Simulation summary

With RPBE ΔSCF on r2SCAN+rVV10 geometries, we obtain for a surface Rh atom (bonded to 9 Rh, and to Cl and Al of the adsorbate; 0.1 Å above the adsorbate-free surface's top heavy atom; one of 2 alike) beside intact adsorbed AlCl3 on pristine rhodium (111) substrate (surface coverage 1.01 nm⁻²) (remark: its lab check passed, but had no case like this; at best metastable, as a reacted form is lower) a Rh 3d5/2 binding energy (referenced to the Fermi level, calibrated to one measured line) of 306.98 eV and a Rh 3d5/2 binding energy shift relative to the substrate peak of -0.24 eV.